otherwise H-passivated Si(110) surface, reaction GeCl4(g) → GeCl3* + Cl* (dissociative adsorption) at two bonded surface atoms (bare Si and bare Si), surface supercell of 1.25 nm²; transition-state theory on rev-vdW-DF2//r²SCAN+rVV10 (remark: r2SCAN+rVV10 missed its lab check on barriers); decadic logarithm of the rate per available site in 1/s, from the gas phase over the barrier, at 1 Torr and 400 °C: 3.4; decadic logarithm of the rate per available site in 1/s, from the gas phase over the barrier, at 1 Torr and 600 °C: 3.0; decadic logarithm of the rate per available site in 1/s, from the gas phase over the barrier, at 1 Torr and 800 °C: 2.8; decadic logarithm of the rate per available site in 1/s, from the gas phase over the barrier, at 1 Torr and 1000 °C: 2.8; log₁₀ of the first-order rate constant for reaction from the adsorbed state, in s⁻¹, at 400 °C: 11.9; log₁₀ of the first-order rate constant for reaction from the adsorbed state, in s⁻¹, at 600 °C: 11.9
clean Si(001)-(2×1) with its surface layer replaced by Ge, reaction SiH3CH3(g) → SiH2CH3* + H* (dissociative adsorption) at the two atoms of one dimer (bare Ge and bare Ge), surface supercell of 2.36 nm²; transition-state theory on r²SCAN+rVV10 (remark: this method missed its lab check on barriers); decadic logarithm of the rate per available site in 1/s, from the gas phase over the barrier, at 1 Torr and 400 °C: 1.1; decadic logarithm of the rate per available site in 1/s, from the gas phase over the barrier, at 1 Torr and 600 °C: 1.4; decadic logarithm of the rate per available site in 1/s, from the gas phase over the barrier, at 1 Torr and 800 °C: 1.6; decadic logarithm of the rate per available site in 1/s, from the gas phase over the barrier, at 1 Torr and 1000 °C: 1.8; log₁₀ of the first-order rate constant for reaction from the adsorbed state, in s⁻¹, at 400 °C: 8.0; log₁₀ of the first-order rate constant for reaction from the adsorbed state, in s⁻¹, at 600 °C: 9.0
α-cristobalite SiO2(101) at a single-silanol coverage of 4.9 groups/nm², etch step (*O)GeF3 + H2O(g) → *OH + GeF3(OH)(g) (H2O breaking the last Ge-O back bond; once the site has reacted with 2 HF; Ge in place of the reacting Si atom; the site also has a dative bond to *OH), in-plane cell area of 1.63 nm²; transition-state theory on r²SCAN+rVV10 (remark: this method missed its lab check on barriers; the products lie above the transition state); log base 10 of the number of barrier crossings per second per open site from the gas at 250 °C and 1 Torr: 0.7; log base 10 of the number of barrier crossings per second per open site from the gas at 600 °C and 1 Torr: 1.0; base-10 logarithm of the first-order rate constant in s⁻¹ for reaction of the adsorbed reactant at 25 °C: -3.6; base-10 logarithm of the first-order rate constant in s⁻¹ for reaction of the adsorbed reactant at 250 °C: 3.6; base-10 logarithm of the first-order rate constant in s⁻¹ for reaction of the adsorbed reactant at 600 °C: 7.4
clean monoclinic HfO2(-111) surface, etch step NF3(g) → F (on 1 Hf) + NF2 (on 1 Hf) (NF3 breaking its N-F bond), cell area 1.31 nm²; transition-state theory on rev-vdW-DF2//r²SCAN+rVV10 (remark: not checked against measurements); log10 of the rate in s⁻¹ at which a free site reacts over the barrier with the gas at 1 Torr, 25 °C: 3.8; log10 of the rate in s⁻¹ at which a free site reacts over the barrier with the gas at 1 Torr, 250 °C: 3.2; log10 of the rate in s⁻¹ at which a free site reacts over the barrier with the gas at 1 Torr, 600 °C: 3.1; log10 of the first-order rate constant in s⁻¹ for reaction of the adsorbed reactant at 25 °C: 10.2; log10 of the first-order rate constant in s⁻¹ for reaction of the adsorbed reactant at 250 °C: 11.5; log10 of the first-order rate constant in s⁻¹ for reaction of the adsorbed reactant at 600 °C: 12.2
germanium (100) surface in the 2×1 reconstruction with one hydrogen atom at each end of every dimer, etch step (*Ge)2(*GeH)GeH + CF2(g) → (*Ge)2GeH-CF2-*GeH (CF2 inserting into the Ge-Ge dimer bond), in-plane cell area of 1.28 nm²; transition-state theory on HSE06-D3(BJ)//r²SCAN+rVV10 with a ωB97M-V cluster correction (remark: r2SCAN+rVV10 missed its lab check on barriers); log base 10 of the number of barrier crossings per second per open site from the gas at 25 °C and 1 Torr: -15.9; log base 10 of the number of barrier crossings per second per open site from the gas at 250 °C and 1 Torr: -8.5; log base 10 of the number of barrier crossings per second per open site from the gas at 600 °C and 1 Torr: -4.4; base-10 logarithm of the first-order rate constant in s⁻¹ for reaction of the adsorbed reactant at 25 °C: -7.7
a-InGaZnO4 with 6.9 OH/nm², reaction O-SiH3* + H2O → O-SiH2(OH)* + H2 (co-reactant's ligand exchange; following O-H* + SiH3(NiPr2) → O-SiH3* + HNiPr2; the grafted Si is bonded to one O of the surface), surface supercell of 1.16 nm²; transition-state theory on RPBE//r²SCAN+rVV10 (remark: r2SCAN+rVV10 missed its lab check on barriers; a higher saddle may lie on the way; one patch of a glass that a learned potential made; the barrier may be largely the molecule's release from another site); decadic logarithm of the rate per available site in 1/s, from the gas phase over the barrier, at 1 Torr and 100 °C: -13.4; decadic logarithm of the rate per available site in 1/s, from the gas phase over the barrier, at 1 Torr and 200 °C: -10.5; decadic logarithm of the rate per available site in 1/s, from the gas phase over the barrier, at 1 Torr and 300 °C: -8.7; decadic logarithm of the rate per available site in 1/s, from the gas phase over the barrier, at 1 Torr and 400 °C: -7.4
beta-Si3N4 (0001) surface, 6.0 NH2/nm² + 6.0 NH/nm², reaction N-H* + SiCl4 → N-SiCl3* + HCl (first ligand exchange), surface supercell of 1.50 nm²; transition-state theory on ωB97M-V//r²SCAN+rVV10 (remark: r2SCAN+rVV10 missed its lab check on barriers; a lower path may exist); decadic logarithm of the rate per available site in 1/s, from the gas phase over the barrier, at 1 Torr and 100 °C: 3.4; decadic logarithm of the rate per available site in 1/s, from the gas phase over the barrier, at 1 Torr and 200 °C: 2.8; decadic logarithm of the rate per available site in 1/s, from the gas phase over the barrier, at 1 Torr and 300 °C: 2.4; decadic logarithm of the rate per available site in 1/s, from the gas phase over the barrier, at 1 Torr and 400 °C: 2.1; log₁₀ of the first-order rate constant for reaction from the adsorbed state, in s⁻¹, at 100 °C: 10.6; log₁₀ of the first-order rate constant for reaction from the adsorbed state, in s⁻¹, at 200 °C: 11.1